Compound	Space group	System	Theory	Result
NbW3Se8	#44	point defect Fe(W) (site 1 of 2), site fraction 1/6	r2SCAN+rVV10	unit-cell edge length a 3.320 Å; b-axis length 26.18 Å; c-axis length 5.746 Å; average distance from the dopant site to its 6 nearest neighbors 2.451 Å; ΔV_atom/V_atom -0.799 %
ordered Ba0.5Ca0.5PtGa	#164	-	DFT-HSE06	DOS within ~0.4 eV of EF 0.491 states/eV per atom